LAK predicts that hexagonal Rb2KP (rubidium potassium phosphide) [P63/mmc, hexagonal] has a ρ of 2.66 g/cc and a signed distance to the hull of all other phases (positive above) of -8 meV/atom.
r2SCAN predicts that orthorhombic Gd3Co8B6 (gadolinium cobalt boride) [Fmmm, orthorhombic] has a ρ of 8.86 g/cc, a signed distance to the hull of all other phases (positive above) of 30 meV/atom, an energy of cohesion of 5.52 eV atom⁻¹ and a DOS(EF) of 0.21 per eV per atom.
r2SCAN predicts that Mn4FeIr3 [P4/mmm] has a ρ of 13.10 g/cc, a signed distance to the hull of all other phases (positive above) of 38 meV/atom, an energy of cohesion of 5.22 eV atom⁻¹ and a DOS(EF) of 0.62 per eV per atom.
r2SCAN+rVV10 predicts that tetragonal Sr2RhH5 (strontium rhodium hydride) [I4mm, tetragonal] has a ρ of 4.34 g/cc, a signed distance to the hull of all other phases (positive above) of -9 meV/atom and an energy of cohesion of 3.35 eV atom⁻¹. In the lab, Sr2RhH5 (fluorite-type metal lattice, Fm-3m) shows a density of 4.2 g/cm³.
r2SCAN gives rhombohedral LuMg2Cr3S8 (lutetium magnesium chromium sulfide) [R-3m, rhombohedral] a ρ of 3.78 g/cc, a signed distance to the hull of all other phases (positive above) of 37 meV/atom and an energy of cohesion of 4.43 eV atom⁻¹.
r2SCAN+rVV10 predicts that rhombohedral Fe5Nb2O12 (iron niobium oxide) [R3, rhombohedral] has a ρ of 5.24 g/cc, an energy of cohesion of 5.90 eV atom⁻¹ and a DOS(EF) of 0.318 per eV per atom.
PBEsol gives hexagonal Zr5Sb4 (zirconium antimonide) [P63/mcm, hexagonal] a ρ of 8.09 g/cc and a DOS(EF) of 0.69 per eV per atom.
r2SCAN+rVV10 predicts that hexagonal Zr2OsTe2 (zirconium osmium telluride) [P63/mmc, hexagonal] has a ρ of 8.05 g/cc, a signed distance to the hull of all other phases (positive above) of 489 meV/atom, an energy of cohesion of 5.51 eV atom⁻¹ and a DOS(EF) of 0.43 per eV per atom.